DFT results

r2SCAN predicts that Al$_2$ZnCu$_3$ (Imma) ((001) plane strained biaxially by -3.6%) has a mean in-plane normal stress in the tension-positive convention of -12.11 GPa.
HSE06 predicts that CuHg2GaS4 (Aem2) has a calculated VBM–CBM gap of 0.82 eV.
PBEsol+U predicts that Hg2CrAl3O8 (R-3m) has a conduction-band effective mass of 0.23 m0.
HSEsol gives CH$_3$I (P2$_1$/c) a conduction-band effective mass of 1.83 m0.
DD-r2SCANH predicts that C$_{14}$H$_{16}$N$_2$O$_6$ (P$\bar{1}$) (P = 8 GPa) has a calculated VBM–CBM gap of 2.78 eV.
vdW-DF-C09 predicts that LiSrAs (P6$_3$/mmc) has an enthalpy of formation of -1.15 eV per atom.
r2SCAN predicts that kyanite (Al$_2$SiO$_5$) has a conduction-band effective mass of 0.42 m0.
BEEF-vdW predicts that AuBe5-type Ni$_5$U has an atomic volume of 13.1 Å³/atom.